Calculated properties

## ZnSr2AsSb (space group Cmc21)
DFT (PBEsol) results
shear modulus (Hill average): 26.30 GPa
Young's modulus (Hill average): 64.11 GPa
highest zone-centre vibration of the computed cell: 220.4 cm⁻¹
Poisson's ratio (Hill average): 0.219
longitudinal speed of sound in a polycrystal: 3.829 km/s
transverse speed of sound in a polycrystal: 2.297 km/s